SevenNet-0 (machine-learned potential) run on YPt6B2 (space group P6/mmm) finished: elastic constant C44 = 5.97 GPa, Poisson's ratio (Hill average) = 0.434
PET-OMat-S (machine-learned potential) run on Ni2CuIn (space group I-4m2) finished: elastic constant C44 = 61.11 GPa, Poisson's ratio (Hill average) = 0.374, longitudinal speed of sound in a polycrystal = 4.551 km/s, transverse speed of sound in a polycrystal = 2.039 km/s, elastic Debye temperature = 288.7 K
PET-OMAD-S (machine-learned potential) run on Li₂MgSnSe₄ (space group I4̄) finished: elastic constant C44 = 18.00 GPa, Poisson's ratio (Hill average) = 0.328, longitudinal speed of sound in a polycrystal = 3.503 km/s, transverse speed of sound in a polycrystal = 1.771 km/s, elastic Debye temperature = 201.1 K
PBEsol run on Mn4Co4BiSb3 (space group P-43m) finished: elastic constant C44 = 55.74 GPa, largest spin moment on one atom = 3.197 μB, Poisson's ratio (Hill average) = 0.310, longitudinal speed of sound in a polycrystal = 4.857 km/s, transverse speed of sound in a polycrystal = 2.547 km/s, elastic Debye temperature = 336.6 K
SevenNet-l3i5 (machine-learned potential) run on Y₂BiTe (space group R3̄m) finished: elastic constant C44 = 39.55 GPa, Poisson's ratio (Hill average) = 0.322, longitudinal speed of sound in a polycrystal = 3.428 km/s, transverse speed of sound in a polycrystal = 1.755 km/s, elastic Debye temperature = 186.5 K
EAM (force field) run on MoNi5 (space group P-62m) finished: elastic constant C44 = 36.05 GPa, Poisson's ratio (Hill average) = 0.355, longitudinal speed of sound in a polycrystal = 4.819 km/s, transverse speed of sound in a polycrystal = 2.287 km/s, elastic Debye temperature = 338.2 K
SevenNet-0 (machine-learned potential) run on Ba₂NiAgN (space group P4/mmm) finished: elastic constant C44 = 8.87 GPa, Poisson's ratio (Hill average) = 0.331, longitudinal speed of sound in a polycrystal = 3.327 km/s, transverse speed of sound in a polycrystal = 1.673 km/s, elastic Debye temperature = 190.3 K
MACE-MPA-0 (machine-learned potential) run on Sc₂SbO₂ (space group I4/mmm) finished: elastic constant C44 = 4.95 GPa, Poisson's ratio (Hill average) = 0.366